{"compound": "GdSb3O9", "space_group": "P21/m", "method": "DFT (r2SCAN)", "formation energy [eV atom⁻¹]": -2.0}